crystal  symmetry  system  method  computed band gap [eV]
Al₂InPAs₂ (100) surface  No. 119  8.1 Å thick film  LDA  0.93